First-principles data

Sr2Pd4Zn5 [Fmmm] by BEEF-vdW -> density of states within about 0.4 eV of the Fermi level 0.360 states/eV per atom
Sr4Pt4InGaSn6 [P1] by r2SCAN meta-GGA -> density of states within about 0.4 eV of the Fermi level 0.336 states/eV per atom
Ta2N [P-31m], Y substituting for Ta, 1 in 18 by HSEsol -> density of states within about 0.4 eV of the Fermi level 0.222 states/eV per atom
Y5C [R-3m], neutral Y vacancy defect (Vac_Y) (site 3 of 3), 24-site supercell by DFT-LDA -> density of states within about 0.4 eV of the Fermi level 1.334 states/eV per atom
Y3NiZn2Al3 [P-62m], neutral Y vacancy defect (Vac_Y), 27-site supercell by WC -> density of states within about 0.4 eV of the Fermi level 0.693 states/eV per atom
Nb2AuC [R-3m] by HSEsol -> density of states within about 0.4 eV of the Fermi level 0.401 states/eV per atom
RhZn15 [P312], neutral Zn vacancy defect (Vac_Zn) (site 1 of 5), 48-site supercell by HSEsol -> density of states within about 0.4 eV of the Fermi level 0.211 states/eV per atom
Pt2Si3 [P63/mmc] by DFT-LDA -> density of states within about 0.4 eV of the Fermi level 0.286 states/eV per atom